- Bi2Sb2SeTe5 (C2/m): r2SCAN+D3(BJ) mean Sb–neighbor distance (6 nearest neighbors) 3.047 angstrom, mean Bi–neighbor distance (6 nearest neighbors) 3.105 angstrom